DFT results

an O vacancy with 2 Y in place of 2 Hf beside it near the interface of monoclinic HfO2(001) on amorphous SiO2, 0.7 Å into the monoclinic HfO2 from interface 1
functional: r2SCAN
remark: one site in one model; one charge is only metastable; the same calculation in HSE06 missed its lab check
-1/-2 transition energy with respect to the valence-band top of monoclinic HfO2: 5.01 eV